r2SCAN meta-GGA gives the (11-20) surface of Ti3VC2Sb2 (space group P3m1) (8.0 Å film) a WF of 4.2 eV. rev-vdW-DF2 predicts that hexagonal MgGa (space group P$\bar{6}$m2, No. 187) has a computed energy band gap of 0.0 eV. r2SCAN meta-GGA predicts that the (001) surface of La4YSe5 (space group I4/m) (6.0 Å film) has a WF of 2.7 eV. DFT (PBEsol) predicts that a neutral vacancy on the selenium sublattice (2-fold site) in orthorhombic PbSe$_3$ (space group Pnma, No. 62) (32-atom supercell, Pb-rich conditions) has an energy of formation of 0.5 eV. DFT (PBEsol) predicts that an arsenic dopant on a silicon site (site 3 of 3) in orthorhombic La$_2$MnIr$_3$Si$_4$ (space group C222, No. 21) (substituted fraction x = 1/12) has a density of states N(E) averaged over approximately E$_F$ ± 0.4 eV of 0.687 states/eV per atom, a spin polarization near the Fermi level of -12.79 %, a net μ$_{spin}$ per cell of 6.661 Bohr magnetons and a largest local spin magnetic moment μ$_{spin}$ of 2.333 Bohr magnetons. MS0 predicts that orthorhombic LaUW$_2$B$_8$ (space group Amm2, No. 38) has a computed energy band gap of 0.0 eV. HSE06 hybrid DFT predicts that the (11-20) surface of YScCu2O4 (space group P-3m1) (8.4 Å film) has a computed smallest direct gap of 3.374 eV. r2SCAN meta-GGA gives orthorhombic Mg$_8$PdAu$_2$ (space group Immm, No. 71) a density of states N(E) averaged over approximately E$_F$ ± 0.4 eV of 0.321 states/eV per atom. optB88-vdW predicts that neutral antisite germanium on the platinum sublattice (5-fold site) in tetragonal La$_2$Pt$_3$InGe$_4$ (space group P$\bar{4}$m2, No. 115) (30 atoms per supercell) has a density of states N(E) averaged over approximately E$_F$ ± 0.4 eV of 0.294 states/eV per atom. TPSS gives monoclinic Cd$_3$ZnHg$_2$O$_6$ (space group C2/m, No. 12) (remark: doubtful: it includes the strain energy of another functional's geometry) a mixing enthalpy with respect to R$\bar{3}$m CdHgO$_2$ and R$\bar{3}$m CdZnO$_2$ of 54.53 meV/atom. AM05 predicts that IrBi3O7 (space group No. 63) has a density of states N(E) averaged over approximately E$_F$ ± 0.4 eV of 0.349 states/eV per atom. HISS+SOC predicts that a (100)-oriented surface of tetragonal CaBiO$_2$I (space group I4mm, No. 107) (film 4.0 angstroms in thickness) has an ionization potential (IP) of 6.3 eV. r2SCAN meta-GGA gives a (110)-oriented surface of monoclinic VWGe$_4$ (space group C2/m, No. 12) (film 6.1 angstroms in thickness) a surface formation energy of 1.6 J/m2. DFT (PBEsol) predicts that a (11$\bar{2}$0)-oriented surface of rhombohedral RuPt$_2$Au (space group R$\bar{3}$m, No. 166) (film 8.3 angstroms in thickness) has a surface formation energy of 2.2 J/m2. PBEsol+DMFT gives orthorhombic ZrTaNbMoS$_8$ (space group Pmm2, No. 25) a max. long-lived d moment (PM state) of 0.348 Bohr magnetons, a highest instantaneous on-site magnetic moment of the d electrons of 1.762 Bohr magnetons and an effective mass enhancement of 1.161. HSE06 hybrid DFT predicts that Li6AsBi (space group Amm2) has a computed energy band gap of 0.7 eV.